calcite-type InBO$_{3}$ in R$\bar{3}$c was studied in AFQMC on cohesion (against r2SCAN), where its correction by AFQMC to the cohesive energy equals -0.01 eV per atom.
alpha-PbO2-type GeO$_{2}$ in Pbcn was studied in AFQMC on cohesion (against r2SCAN), where its correction by AFQMC to the cohesive energy equals 0.04 eV per atom.